Simulation summary

Task: estimate the scalar-relativistic LDA result for an isolated pair of neutral V and Cr atoms (lowest electronic state found, spin-unrestricted) (remark: unlike r2SCAN's).
Answer: net number of unpaired electrons at 0.35 Å 1

Q: What does scalar-relativistic CCSD(T) give for an isolated pair of neutral Rh and Pt atoms (lowest electronic state found, spin-unrestricted) (remark: unlike r2SCAN's)?
A: The net number of unpaired electrons at 1.3 Å is 1.

Q: What does scalar-relativistic MP2 give for the Ta–Tl pair (neutral atoms, isolated) (lowest state identified, spin-unrestricted SCF) (remark: unlike r2SCAN's)?
A: The net number of unpaired electrons at 1.8 Å is 0.00, the net number of unpaired electrons at 2 Å is 0.00, the net number of unpaired electrons at 2.2 Å is 0.00 and the net number of unpaired electrons at 2.4 Å is 0.00.

Task: estimate the scalar-relativistic r2SCAN result for the Ag–Ta pair (neutral atoms, isolated) (lowest state identified, spin-unrestricted SCF).
Answer: net number of unpaired electrons at 0.9 Å 4, net number of unpaired electrons at 1 Å 4, net number of unpaired electrons at 1.1 Å 4, net number of unpaired electrons at 1.2 Å 4, net number of unpaired electrons at 1.3 Å 4 and net number of unpaired electrons at 1.4 Å 4

Q: What does scalar-relativistic r2SCAN give for the Si–Os pair (neutral atoms, isolated) (lowest state identified, spin-unrestricted SCF)?
A: The net number of unpaired electrons at 1.2 Å is 0.00, the net number of unpaired electrons at 1.4 Å is 2, the net number of unpaired electrons at 1.5 Å is 2, the net number of unpaired electrons at 1.6 Å is 2, the net number of unpaired electrons at 1.8 Å is 2 and the net number of unpaired electrons at 2 Å is 2.

Task: estimate the scalar-relativistic r2SCAN result for the He–Au pair (neutral atoms, isolated) (lowest state identified, spin-unrestricted SCF).
Answer: net number of unpaired electrons at 0.8 Å 1, net number of unpaired electrons at 0.9 Å 1, net number of unpaired electrons at 1 Å 1, net number of unpaired electrons at 1.1 Å 1, net number of unpaired electrons at 1.2 Å 1 and net number of unpaired electrons at 1.3 Å 1

Task: estimate the scalar-relativistic r2SCAN result for the He–V pair (neutral atoms, isolated) (lowest state identified, spin-unrestricted SCF).
Answer: net number of unpaired electrons at 0.7 Å 3, net number of unpaired electrons at 0.8 Å 3, net number of unpaired electrons at 0.9 Å 3, net number of unpaired electrons at 1 Å 3, net number of unpaired electrons at 1.1 Å 5 and net number of unpaired electrons at 1.2 Å 5

Task: estimate the scalar-relativistic r2SCAN result for the Ti–W pair (neutral atoms, isolated) (lowest state identified, spin-unrestricted SCF).
Answer: net number of unpaired electrons at 1.3 Å 0.00, net number of unpaired electrons at 1.4 Å 0.00, net number of unpaired electrons at 1.5 Å 2, net number of unpaired electrons at 1.6 Å 2 and net number of unpaired electrons at 2 Å 2

Q: What does scalar-relativistic r2SCAN give for the C–O pair (neutral atoms, isolated) (lowest state identified, spin-unrestricted SCF) (remark: spin-contaminated, so the true ground state's may differ)?
A: The net number of unpaired electrons at 0.35 Å is 0.00 and the net number of unpaired electrons at 0.4 Å is 0.00.

Q: What does scalar-relativistic Hartree-Fock give for the Ag–Te pair (neutral atoms, isolated) (lowest state identified, spin-unrestricted SCF) (remark: unlike r2SCAN's)?
A: The net number of unpaired electrons at 0.45 Å is 3 and the net number of unpaired electrons at 0.5 Å is 3.

Task: estimate the scalar-relativistic r2SCAN result for the V–Hg pair (neutral atoms, isolated) (lowest state identified, spin-unrestricted SCF).
Answer: net number of unpaired electrons at 0.3 Å 1, net number of unpaired electrons at 0.35 Å 1, net number of unpaired electrons at 0.4 Å 3, net number of unpaired electrons at 0.45 Å 3, net number of unpaired electrons at 0.5 Å 3 and net number of unpaired electrons at 0.6 Å 3

Q: What does scalar-relativistic r2SCAN give for an isolated pair of neutral Rh and Pb atoms (lowest electronic state found, spin-unrestricted)?
A: The net number of unpaired electrons at 1 Å is 3, the net number of unpaired electrons at 1.1 Å is 3, the net number of unpaired electrons at 1.2 Å is 3, the net number of unpaired electrons at 1.3 Å is 3, the net number of unpaired electrons at 1.4 Å is 1 and the net number of unpaired electrons at 1.5 Å is 1.

Q: What does scalar-relativistic PBE0 give for an isolated pair of neutral Se and Cd atoms (lowest electronic state found, spin-unrestricted) (remark: unlike r2SCAN's)?
A: The net number of unpaired electrons at 0.4 Å is 2.

Task: estimate the scalar-relativistic r2SCAN result for the B–Ni pair (neutral atoms, isolated) (lowest state identified, spin-unrestricted SCF).
Answer: net number of unpaired electrons at 0.8 Å 1, net number of unpaired electrons at 0.9 Å 1, net number of unpaired electrons at 1 Å 1, net number of unpaired electrons at 1.1 Å 1, net number of unpaired electrons at 1.2 Å 1 and net number of unpaired electrons at 1.3 Å 1

Task: estimate the scalar-relativistic r2SCAN result for the Al–Sn pair (neutral atoms, isolated) (lowest state identified, spin-unrestricted SCF).
Answer: net number of unpaired electrons at 1.2 Å 1, net number of unpaired electrons at 1.3 Å 1, net number of unpaired electrons at 1.4 Å 1, net number of unpaired electrons at 1.5 Å 1, net number of unpaired electrons at 1.6 Å 1 and net number of unpaired electrons at 1.8 Å 1

Q: What does scalar-relativistic CCSD(T) give for the Mo–Ba pair (neutral atoms, isolated) (lowest state identified, spin-unrestricted SCF) (remark: less sure, as one determinant describes the pair poorly; unlike r2SCAN's)?
A: The net number of unpaired electrons at 2 Å is 2 and the net number of unpaired electrons at 2.2 Å is 2.